DFT results

compound & case & theory & remark & result \\
\hline
clean Si(001)-2×1 & reaction GeH3SiH3(g) → GeH2SiH3* + H* (dissociative adsorption) at the two atoms of one dimer (bare Si and bare Si), 2.36 nm² cell & transition-state theory on RPBE//r2SCAN+rVV10 & r2SCAN+rVV10 missed its lab check on barriers & log_10 r for barrier crossing from the gas phase (r in s⁻¹ per unoccupied site, p = 1 Torr, T = 400 °C) -0.6; log_10 r for barrier crossing from the gas phase (r in s⁻¹ per unoccupied site, p = 1 Torr, T = 600 °C) -0.1; log_10 r for barrier crossing from the gas phase (r in s⁻¹ per unoccupied site, p = 1 Torr, T = 800 °C) 0.3; log_10 r for barrier crossing from the gas phase (r in s⁻¹ per unoccupied site, p = 1 Torr, T = 1000 °C) 0.5 \\
(101)-oriented alpha-cristobalite SiO₂ with a silanol number of 4.9 OH/nm2 (all single silanols) & reaction O-H* + SiH2I2 → O-SiHI2* + H2 (first ligand exchange), simulation box cross-sectional area: 1.63 nm2 & transition-state theory on RPBE//r2SCAN+rVV10 & r2SCAN+rVV10 missed its lab check on barriers & log_10 r for barrier crossing from the gas phase (r in s⁻¹ per unoccupied site, p = 1 Torr, T = 100 °C) -22.6; log_10 r for barrier crossing from the gas phase (r in s⁻¹ per unoccupied site, p = 1 Torr, T = 200 °C) -17.8; log_10 r for barrier crossing from the gas phase (r in s⁻¹ per unoccupied site, p = 1 Torr, T = 300 °C) -14.7; log_10 r for barrier crossing from the gas phase (r in s⁻¹ per unoccupied site, p = 1 Torr, T = 400 °C) -12.5 \\
otherwise hydrogen-covered silicon (001)-(2×1) surface & reaction SnH4(g) → SnH3* + H* (dissociative adsorption; SnH3 goes to the Ge atom and H to the Si atom) at the two atoms of one dimer (bare Si and bare Ge), slab model with a 2.36 nm² lateral cell & transition-state theory on ωB97M-V//r2SCAN+rVV10 & r2SCAN+rVV10 missed its lab check on barriers & lg(r/s⁻¹) per free surface site, gas → TS, 1 Torr, 1000 °C 4.4; base-10 logarithm of the rate constant (s⁻¹) at 400 °C, with the adsorbed state as the initial state 11.3; base-10 logarithm of the rate constant (s⁻¹) at 600 °C, with the adsorbed state as the initial state 11.5; base-10 logarithm of the rate constant (s⁻¹) at 800 °C, with the adsorbed state as the initial state 11.7; base-10 logarithm of the rate constant (s⁻¹) at 1000 °C, with the adsorbed state as the initial state 11.8 \\